First-principles data

According to LAK on r²SCAN geometries, a Zn atom (neighbours O at 1.92, 1.98, 2.02 and 2.06 Å; nearest metal Zn at 2.70 Å; 7.05 Å from the defect) at an O vacancy holding one H (charge 0; as H on metal; the missing O was bonded to 2 Ga and 1 Zn; nearest metals Ga at 1.9 Å, Ga at 2.1 Å, Zn at 2.5 Å, Zn at 2.8 Å and Zn at 2.8 Å) in amorphous ternary oxide containing gallium and zinc in a mole ratio of 1 to 5 (remark: a learned potential made the glass; it may ionize in a larger cell; this form is never the stable one in HSE06) has a net s spin on the atom (in its PAW sphere) of 0.002 electrons, a net p spin on the atom (in its PAW sphere) of 0.000 electrons and a net d spin on the atom (in its PAW sphere) of 0.000 electrons. According to HSE06 on r²SCAN geometries, an O atom (neighbours Zn at 1.88 Å (which has 4 O), In at 2.07 Å (4 O), In at 2.18 Å (5 O); 3.01 Å from the defect) at an O vacancy with one H 2.6 Å away (charge 0; as H on metal; the missing O was bonded to 4 In; the metals nearest to the vacant site are In at 2.1 Å, In at 2.2 Å, In at 2.6 Å, In at 2.7 Å and Ga at 3.6 Å) in amorphous InGaZnO4 of low density (5.53 g/cm³) (remark: a learned potential made the glass; this form is never the stable one in HSE06) has a net s spin on the atom (in its PAW sphere) of 0.003 electrons and a net p spin on the atom (in its PAW sphere) of 0.053 electrons. At the DFT (r2SCAN) level, an In atom (neighbours O at 2.07, 2.09, 2.12, 2.27 and 2.28 Å; nearest metal Ga at 2.97 Å; 3.85 Å from the defect) at an O vacancy holding one H (charge 0; as H on metal; the missing O was bonded to 1 In and 2 Ga; nearest metals Ga at 1.7 Å, In at 2.2 Å, Ga at 2.9 Å, Ga at 3.2 Å and Ga at 3.6 Å) in amorphous In-Ga-Zn-O (In:Ga:Zn = 1:4:1) (remark: a learned potential made the glass; it may ionize in a larger cell; this form is never the stable one in HSE06) shows a net s spin on the atom (in its PAW sphere) of 0.004 electrons, a net p spin on the atom (in its PAW sphere) of 0.000 electrons and a net d spin on the atom (in its PAW sphere) of 0.000 electrons. According to DFT (r2SCAN), an O atom (neighbours Ga at 1.80 Å (which has 3 O), Ga at 1.85 Å (4 O), In at 2.25 Å (5 O); 5.47 Å from the defect) at an O vacancy holding one H (charge 0; as H on metal; the missing O was bonded to 2 In and 2 Ga; nearest metals Ga at 1.7 Å, Ga at 2.3 Å, In at 2.4 Å, In at 2.6 Å and Ga at 3.6 Å) in amorphous In-Ga oxide (In:Ga = 1:2) (remark: a learned potential made the glass; it may ionize in a larger cell; this form is never the stable one in HSE06) has a net s spin on the atom (in its PAW sphere) of 0.014 electrons and a net p spin on the atom (in its PAW sphere) of 0.082 electrons. According to HSE06 on r²SCAN geometries, an H atom (neighbours Zn at 1.64 Å (which has 3 O), In at 2.13 Å (6 O); nearest O at 2.60 and 2.65 Å) at an O vacancy with one H 2.3 Å away (charge 0; as H on metal; the missing O was bonded to 1 In and 3 Zn; the metals nearest to the vacant site are Zn at 1.7 Å, Zn at 1.8 Å, Zn at 1.8 Å, In at 2.3 Å and Ga at 3.6 Å) in amorphous In-Ga-Zn-O (In:Ga:Zn = 1:1:4) (remark: a learned potential made the glass; it may ionize in a larger cell; this form is never the stable one in HSE06) has a net s spin on the atom (in its PAW sphere) of 0.035 electrons. At the HSE06 on r²SCAN geometries level, an H atom (neighbours Zn at 1.65 Å (which has 4 O), In at 1.85 Å (4 O); nearest O at 2.57 and 2.69 Å) at an O vacancy with one H 2.4 Å away (charge 0; as H on metal; the missing O was bonded to 2 In and 1 Zn; the metals nearest to the vacant site are In at 1.8 Å, Zn at 1.8 Å, In at 2.4 Å, In at 3.1 Å and Zn at 3.7 Å) in amorphous ternary oxide containing indium and zinc in a mole ratio of 1 to 2 (remark: a learned potential made the glass; this form is never the stable one in HSE06) shows a net s spin on the atom (in its PAW sphere) of 0.004 electrons. At the HSE06 on r²SCAN geometries level, a Ga atom (neighbours O at 1.84, 1.92 and 1.93 Å; nearest metal Ga at 2.85 Å; 3.09 Å from the defect) with the most spin in its sphere at an O vacancy holding one H (charge 0; as H on metal; the missing O was bonded to 1 In and 2 Ga; nearest metals Ga at 1.8 Å, Ga at 2.3 Å, Ga at 3.1 Å, In at 3.4 Å and Ga at 3.5 Å) in amorphous In-Ga-Zn oxide (In:Ga:Zn = 1:2:1) (remark: a learned potential made the glass; this form is never the stable one in HSE06) shows a net s spin on the atom (in its PAW sphere) of 0.212 electrons, a net p spin on the atom (in its PAW sphere) of 0.134 electrons and a net d spin on the atom (in its PAW sphere) of 0.004 electrons. According to DFT (r2SCAN), a Ga atom (neighbours O at 1.86, 1.87 and 1.87 Å; nearest metal Ga at 2.75 Å; 1.97 Å from the defect) with the most spin in its sphere at an O vacancy holding one H (charge 0; as H on metal; the missing O was bonded to 3 Ga; nearest metals Ga at 1.7 Å, Ga at 2.0 Å, Ga at 2.0 Å, Zn at 3.5 Å and Ga at 3.5 Å) in amorphous ternary oxide containing gallium and zinc in a mole ratio of 2 to 1 (remark: a learned potential made the glass; this form is never the stable one in HSE06) has a net s spin on the atom (in its PAW sphere) of 0.111 electrons, a net p spin on the atom (in its PAW sphere) of 0.096 electrons and a net d spin on the atom (in its PAW sphere) of 0.005 electrons.